Formula  System  Theory  Remark  2D elastic tensor component C11 of one layer [N/m]  2D elastic tensor component C12 of one layer [N/m]
2L-CdCl2 (antiparallel, AbC AcB → AbC BaC sliding)  stacking order: bottom → top, anions: uppercase  r2SCAN+rVV10  not checked against measurements  33.0  10.6